Calculated properties

Task: estimate the PBEsol result for U3Si (triuranium silicide) (space group I4/mmm) (initial space group Fmmm, No. 69).
Answer: density of states within about 0.2 eV of the Fermi level 2.083 states/eV per atom, shear modulus (Hill average) 104.0 GPa, Young's modulus (Hill average) 256.9 GPa, elastic constant C11 361.8 GPa, elastic constant C12 38.66 GPa and elastic constant C13 93.82 GPa
Experiment gives U3Si (I4/mcm) a Young's modulus of 189.27 GPa (293 K).